DFT results

Calculations on AlN (wurtzite), Zn content 16.7% and Zr content 16.7% of cation sites ((0001) epitaxial film, +2% biaxial strain, alloy modeled by one Al₃₂Zn₈Zr₈N₄₈ SQS) with r2SCAN+rVV10 yield an effective coordination number of Al of 3.9, a mean bond length of Al of 1.915 Å, an effective coordination number of Zn of 3.9, a mean bond length of Zn of 2.056 Å, an effective coordination number of Zr of 4.0 and a mean bond length of Zr of 2.081 Å. With r2SCAN+rVV10, we obtain for rock salt Al0.67Sc0.33N with Gd on 2.08% of the cation sites (stress-free, one quasi-random Al31Sc16GdN48 cell) an effective coordination number of Al of 5.8, a mean bond length of Al of 2.072 Å, an effective coordination number of Sc of 5.9, a mean bond length of Sc of 2.168 Å, an effective coordination number of Gd of 5.9 and a mean bond length of Gd of 2.257 Å. Calculations on Al₀.₇₅Sc₀.₂₅N (wurtzite), Mg content 4.17% and Si content 4.17% of cation sites (zero external stress, random alloy modelled by one Al₃₂Sc₁₂Si₂Mg₂N₄₈ SQS) with r2SCAN+rVV10 yield an effective coordination number of Al of 4.0, a mean bond length of Al of 1.900 Å, an effective coordination number of Si of 4.0, a mean bond length of Si of 1.779 Å, an effective coordination number of Sc of 4.0 and a mean bond length of Sc of 2.074 Å. Calculations on t-HfO₂:Al (P42/nmc) with 6.25% Al on the cation sublattice and 1.56% charge-compensating V_O on the O sublattice (polar-phase (001) in-plane lattice, ε∥ = -1%, this phase in its lowest-energy epitaxial orientation, single quasirandom Hf₃₀Al₂O₆₃ supercell) with r2SCAN+rVV10 (remark: the tetragonal cell is distorted, and is tetragonal only on average) yield an effective coordination number of Al of 4.0, a mean bond length of Al of 1.788 Å, an effective coordination number of Hf of 6.6, a mean bond length of Hf of 2.120 Å, an effective coordination number of O of 3.2 and a mean bond length of O of 2.093 Å. With r2SCAN+rVV10, we obtain for wurtzite-type Al₀.₇₅Sc₀.₂₅N containing Ti at 18.8% of cation sites and charge-balancing cation vacancies at 6.25% of cation sites (zero external stress, random alloy modelled by one Al₂₄Sc₁₂Ti₉N₄₈ SQS) an effective coordination number of Al of 4.0, a mean bond length of Al of 1.903 Å, an effective coordination number of Ti of 4.1, a mean bond length of Ti of 1.941 Å, an effective coordination number of Sc of 4.3 and a mean bond length of Sc of 2.104 Å. Calculations on wurtzite AlN with Gd on 16.7% of the cation sites ((0001) film at -3% biaxial strain, one quasi-random Al40Gd8N48 cell) with r2SCAN+rVV10 yield an effective coordination number of Al of 4.0, a mean bond length of Al of 1.883 Å, an effective coordination number of Gd of 4.0, a mean bond length of Gd of 2.210 Å, an effective coordination number of N of 3.6 and a mean bond length of N of 1.898 Å. With r2SCAN+rVV10, we obtain for monoclinic (P21/c) Hf0.5Zr0.5O2 with La on 6.25% of the cation sites, Al on 6.25% of the cation sites and compensating vacancies on 3.12% of the O sites (stress-free, one quasi-random Hf14Zr14La2Al2O62 cell) an effective coordination number of Al of 4.6, a mean bond length of Al of 1.895 Å, an effective coordination number of O of 3.2 and a mean bond length of O of 2.118 Å. With r2SCAN+rVV10, we obtain for 6.25 cat% Al-doped t-ZrO₂ (P42/nmc) with charge-compensating vacancies on 1.56% of the oxygen sites and dopants filling, one after another, neighboring cation layers normal to the polar-phase b axis (no external stress, supercell composition Zr₃₀Al₂O₆₃) an effective coordination number of Al of 4.0, a mean bond length of Al of 1.809 Å, an effective coordination number of Zr of 6.8, a mean bond length of Zr of 2.157 Å, an effective coordination number of O of 3.2 and a mean bond length of O of 2.122 Å. With r2SCAN+rVV10, we obtain for columnar-ordered Y-substituted wurtzite AlN (Y on 16.7% of cation sites, filled columns parallel to the c axis) (no external stress, supercell composition Al₄₀Y₈N₄₈) an effective coordination number of Al of 4.0, a mean bond length of Al of 1.902 Å, an effective coordination number of Y of 4.2, a mean bond length of Y of 2.245 Å, an effective coordination number of N of 3.6 and a mean bond length of N of 1.917 Å. Calculations on zinc blende AlN with O on 12.5% of the anion sites and compensating vacancies on 4.17% of the cation sites (stress-free, Al46N42O6 cell) with r2SCAN+rVV10 yield an effective coordination number of Al of 4.0, a mean bond length of Al of 1.877 Å, an effective coordination number of N of 4.0, a mean bond length of N of 1.886 Å, an effective coordination number of O of 2.8 and a mean bond length of O of 1.800 Å. With r2SCAN+rVV10, we obtain for rock salt Al0.75Sc0.25N with Mg on 12.5% of the cation sites and compensating vacancies on 4.17% of the N sites (stress-free, one quasi-random Al30Sc12Mg6N46 cell) an effective coordination number of Al of 5.6, a mean bond length of Al of 2.047 Å, an effective coordination number of Sc of 5.7, a mean bond length of Sc of 2.162 Å, an effective coordination number of Mg of 5.1 and a mean bond length of Mg of 2.136 Å. With r2SCAN+rVV10, we obtain for wurtzite Al0.67Sc0.33N with B on 16.7% of the cation sites ((0001) film at +3% biaxial strain, one quasi-random Al24Sc16B8N48 cell) an effective coordination number of Al of 3.9, a mean bond length of Al of 1.913 Å, an effective coordination number of Sc of 4.3, a mean bond length of Sc of 2.127 Å, an effective coordination number of B of 2.9 and a mean bond length of B of 1.507 Å. Calculations on gallium-doped wurtzite Al₀.₆₇Sc₀.₃₃N (8.33% of cation sites) ((0001) epitaxial film, +1% biaxial strain, alloy modeled by one Al₂₈Sc₁₆Ga₄N₄₈ SQS) with r2SCAN+rVV10 yield an effective coordination number of Al of 4.0, a mean bond length of Al of 1.913 Å, an effective coordination number of Sc of 4.0, a mean bond length of Sc of 2.084 Å, an effective coordination number of Ga of 4.0 and a mean bond length of Ga of 1.966 Å. Calculations on P21/c Hf₀.₅Zr₀.₅O₂ with 9.38% of the cations replaced by Al and 9.38% by P (zero external stress, random alloy modelled by one Hf₁₃Zr₁₃Al₃P₃O₆₄ SQS) with r2SCAN+rVV10 yield an effective coordination number of Al of 5.1, a mean bond length of Al of 1.915 Å, an effective coordination number of Hf of 6.4, a mean bond length of Hf of 2.110 Å, an effective coordination number of Zr of 6.2 and a mean bond length of Zr of 2.119 Å. Calculations on lanthanum-doped wurtzite Al₀.₆₇Sc₀.₃₃N (8.33% of cation sites) ((0001) epitaxial film, -2% biaxial strain, alloy modeled by one Al₂₈Sc₁₆La₄N₄₈ SQS) with r2SCAN+rVV10 yield an effective coordination number of Al of 4.0, a mean bond length of Al of 1.904 Å, an effective coordination number of Sc of 4.0, a mean bond length of Sc of 2.079 Å, an effective coordination number of La of 4.0 and a mean bond length of La of 2.322 Å. Calculations on wurtzite Al0.75Sc0.25N with Y on 2.08% of the cation sites (stress-free, one quasi-random Al35Sc12YN48 cell) with r2SCAN+rVV10 yield an effective coordination number of Al of 4.0, a mean bond length of Al of 1.904 Å, an effective coordination number of Sc of 4.0, a mean bond length of Sc of 2.075 Å, an effective coordination number of Y of 4.0 and a mean bond length of Y of 2.187 Å.